F-terminated Si(100)-(2×1) (one F per dimer atom), surface F atom (bonded to Si of the adsorbate; 0.1 Å below the adsorbate-free surface's top heavy atom) beside reacted trisilylamine (split into FH8NSi3 (with F from the slab, with no bond to the surface) and H (on Si)), coverage 0.85 per nm² / r²SCAN+rVV10 (remark: other products may be lower) / surface–adsorbate F–Si bond length: 1.62 Å
bare, unpassivated (10-10) GaN, F atom (bonded to Si; one of 2 alike) of intact adsorbed SiF4, coverage 1.01 per nm² / r²SCAN+rVV10 (remark: partly dissociated, with a bond stretched by over 18%) / F–Si bond length: 1.57 Å / z coordinate relative to the highest non-hydrogen atom of the slab without adsorbate: 2.5 Å